First-principles data

Formula; Symmetry; Case; Functional; Result
tetragonal Fe₂Ti₃Zn; P4/mmm; -; DFT-r2SCAN; N(E) within ~0.4 eV of EF 0.488 states/eV per atom
hexagonal InPd₃; P6₃/mmc; (0001) face, film thickness 6.8 Å; DFT-r2SCAN; computed band gap 0.00 eV
orthorhombic AlTa₆W₅; Immm; (001) face, film thickness 13.6 Å; DFT-r2SCAN; "average nearest-neighbor distance 2.741 Å; film thickness (nucleus to nucleus) 11.40 Å; closest atom–atom distance 2.672 Å"
orthorhombic BaCuMnSe₃; Cmcm; neutral Mn-on-Cu antisite defect, 36-atom supercell; DFT-HSE06; "total magnetic moment per cell 30 μB; maximum local spin moment 4.345 μB"